First-principles data

* Hf2Ti2SnS10, 2D slab: HISS ionization energy 7.33 eV
* BeZn2STe2 (P63mc, No. 186), (10-10) surface, 10.4 Å slab: HSE12+SOC ionization energy 5.62 eV
* SrGe2As2, V_Sr^0 defect in a sheet, calculated in a cell of 35 atoms: HSEsol ionization energy 4.98 eV
* Cs2AgCl (Cmcm, No. 63), (001) surface, 9.8 Å slab: AM05 ionization energy 1.38 eV
* CsK2At3 (P-3m1, No. 164), (10-10) surface, 13.5 Å slab: GGA-PBEsol ionization energy 4.46 eV
* BaSnNb2O8 (C2/m, No. 12), (100) surface, 9.0 Å slab: r2SCAN+SOC ionization energy 6.19 eV
* dicalcium nitride hydride (Ca2NH) (R-3m, No. 166), (11-20) surface, 14.1 Å slab: r²SCAN ionization energy 2.96 eV
* Zn3SSe2 (Cc), (010) surface, 5.9 Å film: HISS ionization energy 6.65 eV